## monoclinic VSc₂Te₅ (C2/c, monoclinic)
r2SCAN+rVV10 results
cell volume per atom: 28.5 Å^3/atom